First-principles data

formula	symmetry	system	method	remark	result
monoclinic Ni3PtSiGe3	Pm	(001) in-plane biaxial strain of -2.4%, no out-of-plane cell relaxation	PET-OMat-S (machine-learned potential)	-	energy relative to the unstrained cell 17.89 meV/atom; mean in-plane stress, positive in tension -8.997 GPa
orthorhombic NiCoSi2	Pmn2_1	+2.25% [001]/[010] shear strain	SevenNet-l3i5 (machine-learned potential)	doubtful: it relaxed to a cell whose proportions differ from the given one's by over 8%	energy relative to the unstrained cell 1.172 meV/atom; shear stress 1.440 GPa
orthorhombic Si4CGe3	Amm2	+0.8% uniaxial deformation along [010]	PBE+D3(BJ)	-	energy relative to the unstrained cell 0.639 meV/atom; uniaxial stress, positive in tension 1.317 GPa
trigonal Ga3InSe2S2	P3m1	+1.5% uniaxial deformation along [1-100]	LDA	-	energy relative to the unstrained cell 1.389 meV/atom; uniaxial stress, positive in tension 1.276 GPa
monoclinic GaPN2O	Cm	+1.5% equibiaxial strain in (001)	SevenNet-0 (machine-learned potential)	-	energy relative to the unstrained cell 5.347 meV/atom; mean in-plane stress, positive in tension 4.520 GPa
NaInBr4	P3m1	-1.5% uniaxial strain along [11-20], other dimensions held	PBE+D3(BJ)	-	energy relative to the unstrained cell 0.758 meV/atom; uniaxial stress, positive in tension -0.596 GPa
tetragonal RuTiSr3O7	I4mm	(110) in-plane biaxial strain of -4.5%, no out-of-plane cell relaxation	SevenNet-l3i5 (machine-learned potential)	-	energy relative to the unstrained cell 61.86 meV/atom; mean in-plane stress, positive in tension -18.72 GPa
cubic strontium hexaboride	Pm-3m	-2.4% strain along the [110] axis, no transverse cell relaxation	PET-OMAD-S (machine-learned potential)	-	energy relative to the unstrained cell 5.608 meV/atom; uniaxial stress, positive in tension -7.259 GPa